First-principles data

Q: What does r²SCAN give for RhPdSn (Pnma)?
A: The phonon-limited resistivity at 300 K is 28.0 μΩ cm.

Q: What does r²SCAN give for LiZr2Rh3 (P4/mmm)?
A: The shear modulus is 53 GPa and the Young's modulus is 143 GPa.

Task: estimate the isotropic Eliashberg theory in r²SCAN result for SrPd4P2 (P4_2/mnm).
Answer: superconducting temperature by isotropic Eliashberg theory 0.5 K

Q: What does r²SCAN give for Sc3Co4P4 (Immm)?
A: The formation energy is -1.07 eV per atom.